First-principles data

[r2SCAN+SOC] Pt3IrCa2 [R-3m, No. 166]: density of states within about 0.2 eV of the Fermi level = 0.403 states/eV per atom
[MACE-MPA-0 (machine-learned potential)] Zn3HgS4 [Cm, No. 8], external pressure of 2 GPa (remark: without LO-TO splitting): highest zone-center phonon = 319 cm-1
[DFT (PBEsol)] AgRbTe [P-6m2, No. 187]: electron effective mass = 0.07 m_e
[DD-RSH-CAM] H4PbNCl3 [R3, No. 146], external pressure of 12 GPa: computed smallest direct gap = 5.421 eV
[MS2] Ge2Si [P-3m1, No. 164], under biaxial strain of +1.5% in the (0001) plane: energy relative to the unstrained cell = 5.794 meV/atom, mean in-plane stress, positive in tension = 2.866 GPa
[LDA+SOC] L12 Ni3Ge: mean Fermi velocity = 1.411 10⁵ m/s
[HLE17] InBi [P4/nmm]: density of states within about 0.2 eV of the Fermi level = 0.261 states/eV per atom, mean Fermi velocity = 6.649 10⁵ m/s
[WC] CaCs2GeCl6 [Fm-3m, No. 225]: hole mass (harmonic mean over directions) = 0.967 m_e
[DFT (PBEsol)] Ge2ZrTiO8 [Cmm2, No. 35] (remark: without LO-TO splitting): highest zone-center phonon = 798 cm-1
[RS-DDH] InLiMg2Se4 [Cm, No. 8]: computed band gap = 2.72 eV
[WC] Sc3AlN [Cmmm]: density of states within about 0.2 eV of the Fermi level = 0.566 states/eV per atom
[r2SCAN meta-GGA] ZrSrTeO6 [P312, No. 149]: lattice constant a = 5.413 Å, lattice constant c = 5.275 Å, density = 4.992 g/cm³, mean distance to the nearest neighbour = 2.022 Å